1. orthorhombic Al4Cu2Ir in Cmmm, orthorhombic: DFT-PBEsol elastic Debye temperature 479.7 K
2. Ti2ZnPb in P4/mmm: HSEsol elastic Debye temperature 365.7 K
3. orthorhombic CuPt3Ti4 in Pmmm, orthorhombic: DFT-PBEsol elastic Debye temperature 332.9 K
4. rhombohedral GaInPdBa in R3m, rhombohedral: DFT-PBEsol elastic Debye temperature 198.8 K
5. orthorhombic Pt3Ru5 in Amm2, orthorhombic: DFT-PBEsol elastic Debye temperature 392.1 K
6. V2WSi6 in C222: DFT-PBEsol elastic Debye temperature 697.9 K
7. orthorhombic CdZnCuTi in Pmmm, orthorhombic: DFT-PBEsol elastic Debye temperature 304.8 K
8. LaAg4Zn in Cmmm: DFT-PBEsol elastic Debye temperature 232.3 K
9. IrNiGeSi in Pmn21: DFT-PBEsol elastic Debye temperature 412.8 K
10. trigonal TlSrLiCl6 in P312, trigonal: DFT-PBEsol elastic Debye temperature 123.1 K
11. GaAl2B2Sb5 in Imm2: DFT-PBEsol elastic Debye temperature 307.1 K
12. monoclinic GeZrSnO6 in Cm, monoclinic: SevenNet-0+D3(BJ) (machine-learned potential) elastic Debye temperature 425.3 K
13. orthorhombic Zn5Mo in Cmmm, orthorhombic: DFT-r2SCAN elastic Debye temperature 386.7 K
14. Cr3WSi8 in C222: DFT-HSE06 elastic Debye temperature 695.4 K
15. orthorhombic In2PSb in Pmc21, orthorhombic: PET-OMat-S (machine-learned potential) elastic Debye temperature 225.7 K
16. rhombohedral TiMg2GeO6 in R3, rhombohedral: rigid-ion Morse (force field) elastic Debye temperature 678.8 K